First-principles data

| Formula | Case | Method | Remark | Segregation energy from its most stable site in bulk Mo (negative if bound) [eV] |
|---|---|---|---|---|
| O on an interstitial site of the asymmetric 48.9° Σ51 grain boundary (1 4̄ 0)/(1̄0 2̄ 7) in bcc Mo | site no. 2 of 121 in order of increasing energy from a machine-learning potential, 0.81 solutes per nm² | RPBE | not checked against measurements | -2.56 |